According to r2SCAN, Ta₂W₃N₅ in Cm has a lattice constant a of 12.58 Å, a lattice constant b of 2.895 Å, a lattice constant c of 5.787 Å, a density of 15.60 g/cm³, a mean distance to the nearest neighbour of 2.193 Å and a β of the conventional cell of 96.47 °.
At the r2SCAN level, ordered Hf₀.₂₅Zr₀.₇₅S₂ in R3̄m (at 7.5 GPa) shows a density of states within about 0.4 eV of the Fermi level of 0.144 states/eV per atom.
According to GFN1-xTB (tight binding), rock-salt TiN in Fm-3m (+0.75% biaxial strain in the (001) plane) has a lowest optical phonon at the zone centre (negative if imaginary) of 269.8 cm⁻¹.
At the r2SCAN level, PbCd₅S₂Se₄ in Cm (+1.5% uniaxial strain along [010]) shows a lattice constant a of 18.62 Å, a lattice constant b of 4.372 Å, a lattice constant c of 8.783 Å, a density of 5.435 g/cm³, a mean distance to the nearest neighbour of 2.623 Å and a shortest distance from Cd to its first shell of neighbours of 2.530 Å.